| Crystal | System | Theory | Remark | Migration barrier along the easiest direction, referenced to bulk [eV] | Migration barrier in the easiest direction minus the bulk's, plus the segregation energy [eV] |
|---|---|---|---|---|---|
| diffusion of the Ni self-interstitial along the coincidence interface of Si-terminated NiSi2(111) with N-terminated TiN(111) | 7:12 surface unit cells, twist angle 10.9°, in-plane strain in TiN of -2.8% and -2.8% | DFT-PBEsol | the same calculation in r2SCAN missed its lab check; an idealized interface; a path might leave an antisite behind | -0.51 | -1.90 |